DFT results

Q: What does HSE06-D3(BJ)//r2SCAN+rVV10 give for the reaction O-H* + SiCl4 → O-SiCl3* + HCl (first ligand exchange) on hydroxylated anatase TiO$_{2}$(001) (4.7 terminal OH nm⁻²) (lateral cell area of 1.28 nm²) (remark: r2SCAN+rVV10 missed its lab check on barriers; a lower path may exist; the saddle covers only part of the step)?
A: The TS energy vs. separated reactants is 0.14 eV and the activation energy of the reverse reaction starting from the adsorbed products is 1.12 eV.

Q: What does HSE06-D3//r2SCAN+rVV10 give for MoF$_{6}$ on fluorinated monoclinic HfO$_{2}$(-111) with 18.3 F/nm² (intact molecule, surface coverage 0.76 nm^-2) (remark: not checked against measurements; the surface is metastable, as it has a lower form; a bond of the surface opens)?
A: The adsorption energy, negative when adsorption is favourable is -0.56 eV.

Q: What does rev-vdW-DF2 on r2SCAN+rVV10 geometries give for a single N atom on a pristine freestanding 1H-WS$_{2}$ monolayer (remark: r2SCAN+rVV10 missed the one such barrier measured; bonds of the sheet break open; a trap on the path costs more to leave; the atom probably desorbs more easily than it passes; partly strain, at r2SCAN+rVV10's lattice constant)?
A: The ΔE‡ for passage through the sheet (from the landing site) is 1.18 eV.

Q: What does optB86b-vdW give for an antiparallel bilayer of WS2 in AbA CbC stacking (sites labeled bottom to top, uppercase for anions and lowercase for cations) (remark: not checked against measurements)?
A: The interlayer shear frequency ω$_{S}$ in the rigid-layer model is 12.7 cm-1 and the interlayer breathing frequency ω$_{LB}$ in the rigid-layer model is 27.2 cm-1.

Q: What does r2SCAN ΔSCF on HSE06 geometries give for an O atom (bonded to 2 Al at 1.80 to 1.88 Å and 1 Zn at 1.90 Å; 2.8 Å from the defect's centre; 0.1 Å into the amorphous InGaZn4O7 from the interface) at C on O's site with added H (charge +4; spin moment 1 μB; 1.6 Å into the amorphous InGaZn4O7 from the interface) in a stack of amorphous Al2O3 on amorphous InGaZn4O7 (remark: atoms' shifts narrowly missed their lab check; one small model of the interface; the mean of any spin-split line; includes a wider rearrangement of the stack; a lower structure may be missing)?
A: The O 1s core-level shift relative to the same atom in the defect-free structure is 0.51 eV.

Task: estimate the rev-vdW-DF2 result for Co2Si [Pnma] (remark: a lower electronic state may exist).
Answer: top of the phonon spectrum, neglecting LO/TO splitting 412 cm-1, zero-point energy 0.047 eV per atom and vibrational contribution to the molar entropy at 298 K, per mole of formula units 70.3 J/(mol K)

Task: estimate the transition-state theory on r2SCAN+rVV10 result for the reaction [C4H7O]* + Mo(PhEt)2 → [C4H7O]Mo(PhEt)* + PhEt (Mo(PhEt)2 = bis(ethylbenzene)molybdenum) at a full inhibitor layer of butanal (bound by butanal → C4H7O* + ½ H2; 5.6 per nm²) on bare TiN(100) slab (1.78 nm² supercell, gas pressure 10 Pa) (remark: not checked against measurements; a higher saddle may lie on the way; from a constrained structure, not a true saddle; its electronic state is in doubt; with estimated vibrations).
Answer: Arrhenius activation energy referenced to the adsorbed state at 250 °C 4.61 eV, log10(ν / s⁻¹) of the reaction out of the adsorbed state at 250 °C 12.8, log10 of the rate constant from the adsorbed state in s⁻¹ at 250 °C -31.6 and lg(k$_{rev}$/s⁻¹), T = 250 °C -3.5

Task: estimate the HSE06 on r2SCAN geometries result for amorphous Ga$_{2}$O$_{3}$ with one added Ru atom (charge q = +3, average of all cells) (remark: not checked against measurements; a learned potential made the glass; a saddle is unconfirmed; a lower path may be missing).
Answer: E$_{m}$ for migration 10 Å away from the lowest-energy site 4.62 eV

Q: What does transition-state theory on r2SCAN+rVV10 give for the reaction Ge-S + H2O → Ge-OH + H-S of one molecule with one Ge-S bond in a-GeS$_{2}$ (single 2.15 Å bond picked for low TS energy, attacked Ge 3-fold coordinated by S, leaving S 2-fold coordinated by Ge, bond angle at that S 105°) (remark: not checked against measurements; a learned potential made the glass; the attacked bond doesn't fully break; no tunnelling or back reaction)?
A: The log10 prefactor (s⁻¹, incl. ZPE term, 900 °C) is 13.4.

Task: estimate the HSE06-D3//r2SCAN+rVV10 result for N$_{2}$H$_{4}$ on dehydrated amorphous SiO$_{2}$ with strained, exposed Si and 1.4 free OH/nm² (intact molecule, surface coverage 0.69 nm^-2) (remark: the same calculation in r2SCAN+rVV10 missed its lab check; one small patch, and a learned potential made the glass; the surface is metastable, as it has a lower form).
Answer: adsorption energy, negative when adsorption is favourable -1.74 eV

Q: What does DFT-PBEsol give for an individual F atom on the (111) surface of Pd (remark: the same calculation in r2SCAN+rVV10 missed its lab check on barriers)?
A: The E$_{d}$ (hopping, easiest direction) is 0.186 eV.

Task: estimate the LC-ωPBE-D3(BJ)/SMD//B3LYP-D4 result for the breaking of the Si–F bond in Si(OH)$_{3}$-F by aqueous OH⁻ (3 added explicit waters, c(etchant) = 1 mol/L, along the associative path) (remark: this method missed its lab check).
Answer: maximum Gibbs energy rise from the reactants or any minimum to a later transition state at 25 °C 47.7 kJ mol⁻¹ and log₁₀(k$_{TST}$/s⁻¹) per bond (25 °C, [etchant] = 1 M) 4.4

Q: What does r2SCAN-D4//ωB97X-D3(BJ) give for the reaction CH$_{2}$CHO(g) + e⁻ → HCO(g) + CH$_{2}$⁻(g) (parent molecule: vinoxy radical) (remark: not checked against measurements)?
A: The thermodynamic energy threshold E$_{thr}$ at 0 K is 3.61 eV.

Task: estimate the HSE06-D3(BJ)//r2SCAN+rVV10 result for the reaction Cu(PMe3)* + PMe3(g) → Cu(PMe3)2* at a top Cu atom (originally bonded to 4 Cl) on CuCl2(001) (1.67 nm² cell) (remark: not checked against measurements; a lower magnetic state may exist; a state may be metastable; a structure isn't fully relaxed; another spin state is close in energy; includes a change of distant moments; its electronic state is in doubt).
Answer: energy of reaction for ligand uptake -0.59 eV

Task: estimate the rev-vdW-DF2 result for the reaction Al(C2H5)* + H* → Al* + C2H6* on Al-terminated θ-CuAl2(001).
Answer: TS Al···C distance (bond cleavage) 2.26 Å, r(C···H) of the newly forming bond in the transition structure 1.50 Å, ν$_{imag}$ of the transition state (magnitude, slab frozen) 1245 cm-1, net atomic Bader charges summed over the adsorbate in the transition state -0.27 e and change in forward activation energy on including zero-point energy -0.01 eV

Task: estimate the rev-vdW-DF2//PBE0-D3(BJ) result for the gas-phase reaction Al(N(CH3)2)2Cp → Al(CH3NCH2)Cp + HN(CH3)2 (remark: not checked against measurements).
Answer: reaction enthalpy at 298 K 231.6 kJ mol⁻¹